Computed values

We ran DFT (PBEsol) on Ba2LaO6V (Fm-3m) (remark: without LO-TO splitting) and found that its top zone-centre optical mode is 774 cm-1. When Cd3S6Se2Zn5 (P3m1) is calculated with MACE-MPA-0 (machine-learned potential) (remark: without LO-TO splitting), the top zone-centre optical mode is 308 cm-1. When AlO4V (Fd-3m) is calculated with DFT (r2SCAN), the atomic volume is 11 Å^3/atom. When CaGa2Li2Sc (P-3m1) is calculated with HISS, the atomic volume is 21 Å^3/atom. When In2AlGaSe4 (I-42m) is calculated with SCAN+rVV10, the density of states N(E) averaged over approximately E_F ± 0.4 eV is 0.117 states/eV per atom and the E_mix (ref. InGaSe2 and InAlSe2, both I4/mcm) is 0.893 meV/atom. We ran WC on BaCaMg (I4mm) (+2% biaxial strain in (110), no Poisson relaxation) (remark: doubtful: it relaxed to a cell whose proportions differ from the given one's by over 8%) and found that its density of states N(E) averaged over approximately E_F ± 0.2 eV is 0.892 states/eV per atom, its ⟨v_F⟩ is 3.738 10⁵ m/s, its E_strain is 4.659 meV/atom and its average in-plane stress (tensile positive) is 0.961 GPa. We ran DFT (r2SCAN) on zinc-blende BP (F-43m) (-2.4% [001] uniaxial strain) and found that its lowest ω_opt(Γ) (< 0 if imaginary) is 829.4 cm-1. When Ba2CuNTi (P4/mmm) is calculated with DFT (PBEsol), the atomic volume is 25 Å^3/atom. When Be3PbS3Se (P3m1) is calculated with MGGAC, the average electron effective mass is 1.01 mₑ. We ran DFT (PBEsol) on Au3CdMg2Zn2 (Immm) and found that its formation energy from the elements is -0.3 eV per atom. When Ag5Hf (P-62m) is calculated with PET-OMAD-S (machine-learned potential), the atomic volume is 17 Å^3/atom. When double perovskite Cs2F6InK is calculated with DFT (r2SCAN), the atomic volume is 20 Å^3/atom.